Computed values

Formula; Method; Remark; Shortest Al-Ir distance (adsorbate Al, surface Ir) [Å]; Shortest Al-Al bond length at the adsorbate/surface interface [Å]; Shortest C-Ir distance (adsorbate C, surface Ir) [Å]; Shortest C-Al distance (adsorbate C, surface Al) [Å]; Shortest Cl-Ir distance (adsorbate Cl, surface Ir) [Å]; r_max(Al–C), adsorbate-internal bonds [Å]
Al(CH3)2Cl2(ads) on IrAl(110) with Al/Ir termination; rev-vdW-DF2; some starts fell apart, so it may be short-lived; 2.54; 2.90; 2.25; 2.46; 2.51; 2.47